Calculated properties

Tl2HgF4 (space group Cmmm) was studied in r²SCAN, where its m*_DOS (electrons) equals 0.60 m0, its CB effective density of states at room temperature equals 1.2e+19 cm⁻³, its spacing of the two lowest CBs equals 1.43 eV, its m_h equals 0.72 m0, its density of states effective mass of holes equals 0.80 m0 and its N_V (300 K) equals 1.8e+19 cm⁻³.
GdBe3As3 (space group R-3) was studied in r²SCAN, where its m*_DOS (electrons) equals 1.7 m0, its CB effective density of states at room temperature equals 5.7e+19 cm⁻³, its energy offset of the next same-spin conduction band equals 0.27 eV, its m_h equals 0.35 m0, its density of states effective mass of holes equals 0.63 m0 and its N_V (300 K) equals 1.2e+19 cm⁻³.
C10H13NO6 (space group P1) was studied in r2SCAN+rVV10, where its m*_DOS (electrons) equals 8.4 m0, its CB effective density of states at room temperature equals 6.2e+20 cm⁻³, its spacing of the two lowest CBs equals 0.02 eV, its m_h equals 7.8 m0, its density of states effective mass of holes equals 6.8 m0 and its N_V (300 K) equals 4.4e+20 cm⁻³.
Within r²SCAN, MgV2Rh3Sb3 (space group Cc) is found to have a m*_DOS (electrons) of 1.3 m0, a CB effective density of states at room temperature of 3.6e+19 cm⁻³, a spacing of the two lowest CBs of 0.29 eV, a m_h of 2.9 m0, a density of states effective mass of holes of 6.0 m0 and a N_V (300 K) of 3.7e+20 cm⁻³.
Within r²SCAN, NaCuF4 (space group Cmc2_1) is found to have a m*_DOS (electrons) of 5.7 m0, a CB effective density of states at room temperature of 3.4e+20 cm⁻³, an energy offset of the next same-spin conduction band of 0.01 eV, a m_h of 10 m0, a density of states effective mass of holes of 15 m0 and a N_V (300 K) of 1.4e+21 cm⁻³.
Within r²SCAN, Ga2AlN3 (space group Imm2) is found to have a m*_DOS (electrons) of 0.23 m0, a CB effective density of states at room temperature of 2.8e+18 cm⁻³, a spacing of the two lowest CBs of 3.05 eV, a m_h of 1.0 m0, a density of states effective mass of holes of 2.0 m0 and a N_V (300 K) of 7.3e+19 cm⁻³.
Mn2ScTaO6 (space group P2_1/c) was studied in r2SCAN+U, where its m*_DOS (electrons) equals 1.3 m0, its CB effective density of states at room temperature equals 3.6e+19 cm⁻³, its energy offset of the next same-spin conduction band equals 0.20 eV, its m_h equals 4.5 m0, its density of states effective mass of holes equals 4.6 m0 and its N_V (300 K) equals 2.4e+20 cm⁻³.
Within r²SCAN, Lu(IO3)F2 (space group C2) is found to have a m*_DOS (electrons) of 2.2 m0, a CB effective density of states at room temperature of 8.3e+19 cm⁻³, a spacing of the two lowest CBs of 0.43 eV, a m_h of 2.3 m0, a density of states effective mass of holes of 4.1 m0 and a N_V (300 K) of 2.1e+20 cm⁻³.